Calculated properties

Compound, System, Theory, Remark, Energy of the heaped or upright form less the flat-lying form [eV]
Ir_5 on TiN(111) whose next N layer is fully replaced by O, non-reacted adsorption configuration, PBEsol, the same calculation in r2SCAN+rVV10 missed its lab check; rests on an intact structure that is metastable against reacting with the surface; an idealized termination, -1.48
4-atom Al cluster on single-layer hexagonal BN, non-reacted adsorption configuration, r2SCAN+rVV10, this method missed its lab check, -0.04